Calculated properties

At the r2SCAN level, strontium rhodium gold carbide (Sr₂RhAuC) [P4/mmm] shows a DOS at the Fermi level (SOC included) of 0.34 per eV per atom.

At the r²SCAN+U level, molybdenum dioxide [Fm3̄m] shows a convex hull distance ΔE_hull of 0.0 meV/atom and a theoretical density of 7.06 g cm⁻³. In the lab, MoO2 (monoclinic, P21/c) shows a density of 6.34 g/cm³.